ωB97M(2)//PBE0-D3(BJ) predicts that the gas-phase reaction AlBr3 + NH3 → AlBr2(NH2) + HBr (remark: not checked against measurements) has a reaction enthalpy at 298 K of 52.1 kJ mol⁻¹.

DD-RSH-CAM predicts that a C-on-Se substitution in triclinic ordered GeSe0.75S0.25 (P-1) (ordered alloy, Wyckoff position 2i, coordinated by 3 Ge at an average distance of 2.57 Å) (remark: may be too deep; a less sure level) has an E(0/-1) - E_VBM of 0.17 eV and an E_CBM - E(0/-1) of 1.25 eV.

HSE06 predicts that a Zn-on-Ga substitution in wurtzite GaN (total spin moment of 1 μB in the 0 charge state and 0 μB in the -1 charge state) (remark: such values missed their lab check) has an effective mode energy in charge state 0, one-dimensional 0/-1 configuration coordinate of 25 meV, a Franck–Condon energy E_FC in final charge state -1, from the ground-state geometry of initial charge state 0 of 0.45 eV, a Huang-Rhys parameter for charge state -1, from the relaxed geometry of charge state 0 of 9.5, an effective mode energy in charge state -1, one-dimensional 0/-1 configuration coordinate of 39 meV and an emission FWHM at 0 K for electron capture in charge state 0 of 0.40 eV.

RPBE predicts that B solute atom at the [1-10]-axis Σ11 symmetric tilt CSL boundary on the (113) plane of fcc Cu (area per solute atom of 0.85 nm²) (remark: only its sign in r2SCAN was checked against measurements) has a Rice-Wang strengthening energy per solute atom (positive = strengthening, negative = embrittling), solute in its most stable site on either fracture surface of 0.43 eV.

RPBE//rev-vdW-DF2 predicts that formation of cyclo[C(CHCH)CHCHCHCH]* and H* from cyclo[C(CHCH2)CHCHCHCH]* on the Ir(111) facet (remark: not checked against measurements) has a reaction energy at infinite separation of the adsorbed species of 0.12 eV.

r2SCAN+rVV10 gives the reaction Ge-H* + aniline → Ge-NHPh* + H2 on Si0.5Ge0.5(100), with OH on each dimer's Si and H on its Ge, on alternate sides of the row (1.22 nm² cell) (remark: this method missed its lab check on barriers; one random arrangement of the alloy) a ΔE‡ (from the adsorbed state) of 1.75 eV and an energy of the transition state with respect to the separated reactants of 0.99 eV.

r2SCAN+rVV10 predicts that the reaction O-H* + AlMe2(OiPr) → O-AlMe(OiPr)* + CH4 (first ligand exchange) on hydroxylated monoclinic HfO2(-111), with 2.3 terminal OH and 2.3 bridging OH per nm² (slab area 1.31 nm² per cell) has a product bond length r(Al–O) for the newly formed bond of 1.82 angstrom.

PBE0-D3(BJ) predicts that the gas-phase reaction In(vinyl)3 → InH(vinyl)2 + C2H2 (remark: not checked against measurements) has a single-step enthalpy barrier at 298 K of 224.7 kJ mol⁻¹ and a ΔS^‡ for one step at 298 K, 1 bar of 18 J/(mol K).

r2SCAN with HSE06 band edges gives Hf on C's site in 4H-SiC (P63mc) (on the 2b site with 4 Si neighbours at a mean 1.88 Å) a zero-phonon energy for hole capture at a centre of charge +1 of 2.00 eV, a reorganisation energy λ for hole capture by a centre of charge +1 of 0.29 eV, a mean phonon energy of the q → q + 1 hole-capture transition with q = +1 of 81 meV, a lower bound on the Huang–Rhys factor S for hole capture in charge state +1 of 3.7, a classical nonradiative hole-trapping barrier (defect charge +1 before capture) of 2.46 eV and an emission bandwidth at 300 K for hole capture by a center of charge +1 of 0.38 eV.

PBE0-D3(BJ) predicts that the gas-phase reaction GaMe2(OiPr) → GaMe2(OH) + propene (remark: not checked against measurements) has a reaction enthalpy at 298 K of 66.8 kJ mol⁻¹ and an entropy of reaction at 298 K and 1 bar of 177 J/(mol K).

rev-vdW-DF2 predicts that the reaction ScCpCl* → ScCl* + (Cp)* on Al/Sc-terminated Al3Sc(111) (remark: this method missed its lab check; DFT didn't follow the whole path) has an activation barrier relative to the adsorbed reactant of 1.63 eV.

PBEsol on rescaled r2SCAN geometries gives a free-standing 0.49 nm diameter [100] nanowire of NbP (I41md) (4 atoms per repeat, as Nb2P2, 300 K, current along the wire) (remark: not checked against measurements; gapped, so only thermal carriers conduct and the value is very unsure) a G_ball of 0.273 G₀, a Sharvin conductance per unit area of 0.112 ×10¹⁵ S/m², a ratio of ballistic conductance per cross-sectional area to that of the bulk of 1.74 and an electrical conductivity normalized to the bulk value for the same constant relaxation time of 0.491.

r2SCAN predicts that wurtzite GaN with 8.33% Lu on the cation sublattice (no applied stress, one SQS realization with cell contents Ga44Lu4N48, uniformly poled (one domain)) (remark: not checked against measurements) has a stress-form piezoelectric constant (e33) of 0.97 C/m², a stress-form piezoelectric constant (e31) of -0.45 C/m², a stress-form piezoelectric constant (e15) of -0.27 C/m² and an e31,f of -0.75 C/m².

r2SCAN molecular dynamics gives the recoil ejection of SiCl from the surface of Si(111), with one Cl on each top Si atom (kick along the outward normal to the group SiCl as a whole, which has 3 Si-Si bonds to the surface and whose Si lies 2.06 Å below the highest atom, 1.15 nm² cell at 0 K, one trajectory after a recoil of 8.435 eV) an E_k of SiCl normal to the surface (t = 140.08 fs) of 0.59 eV.

PBEsol predicts that wz-AlN:B,La with 12.5% B and 12.5% La as percentages of all cation sites (no applied stress, one SQS realization with cell contents Al36B6La6N48, uniformly poled (one domain)) (remark: not checked against measurements) has a stress-form piezoelectric constant (e33) of 1.72 C/m², a stress-form piezoelectric constant (e31) of -0.12 C/m², a stress-form piezoelectric constant (e15) of -0.73 C/m² and an e31,f of -0.80 C/m².

rev-vdW-DF2 gives one tungsten atom incorporated on the cobalt sublattice of CoSi at 4.3 Å below the Co/Si-terminated (100) face a W height above the topmost atoms of the clean surface of -4.25 angstrom, an off-site displacement of W of 0.10 angstrom, a W–Si nearest-neighbour distance of 2.39 angstrom, a W–Co nearest-neighbour distance of 2.72 angstrom, a Bader effective charge of W of -0.03 e and a maximum relaxation distance of any host atom of 0.18 angstrom.